RPBE//r²SCAN+rVV10 gives the removal of one surface atom as SiBr4(g) on silicon (111) surface, initially bare with a (2×2) adatom and rest-atom structure, with 7.8 × 10¹⁴ Br atoms/cm² adsorbed (simulation cell with a 1.53 nm² cross-section parallel to the surface) (remark: not checked against measurements; a rebuilt layer, which a real surface needn't reach; an upper bound) a lowest removal energy found among the sites, with any ligands supplied by the surface of 2.51 eV.